First-principles data

HSE06 run on trigonal Fe2AlSi2 (space group P-3m1) finished: density of states within about 0.2 eV of the Fermi level = 0.644 states/eV per atom
LDA run on TaRh2Al3 (space group P4mm), on the lattice of TaAg2Al3 (remark: doubtful: a control may not isolate what it is meant to, or may not be quite as described) finished: density of states within about 0.2 eV of the Fermi level = 0.495 states/eV per atom
revTPSS run on trigonal RuAl3 (space group P-3m1) (remark: doubtful) finished: mean Fermi velocity = 5.623 10⁵ m/s
LDA run on tetragonal HfIr2Zn (space group P4/mmm) finished: density of states within about 0.2 eV of the Fermi level = 0.191 states/eV per atom, mean Fermi velocity = 6.109 10⁵ m/s
r2SCAN run on Ba2Zn3S5 (space group Cmmm) (remark: without LO-TO splitting) finished: highest zone-center phonon = 346 cm-1
r2SCAN run on tetragonal VCrNi8 (space group P4/m) (remark: without LO-TO splitting) finished: highest zone-center phonon = 283 cm-1
AM05 run on trigonal Hf2MoSiC4 (space group P3m1), [1-100] axis strained uniaxially by +2.25% finished: density of states within about 0.2 eV of the Fermi level = 0.291 states/eV per atom, uniaxial stress, positive in tension = 4.142 GPa
PBEsol run on trigonal Sn2GeSTe2 (space group P3m1), at p = 4 GPa finished: volume = 25.0 Å³/atom
HSE06 run on ZrFe5 (space group F-43m) finished: computed band gap = 0.00 eV
MS-B86bl run on orthorhombic CaAg4P2 (space group Cmmm), +1.6% biaxial strain parallel to (001) finished: density of states within about 0.2 eV of the Fermi level = 0.258 states/eV per atom
r2SCAN run on tetragonal GaAl2As2Sb (space group I-4m2), at p = 3 GPa finished: volume = 24.0 Å³/atom
LDA run on rhombohedral KBiSe2 (space group R3m) finished: hole mass (harmonic mean over directions) = 1.124 m_e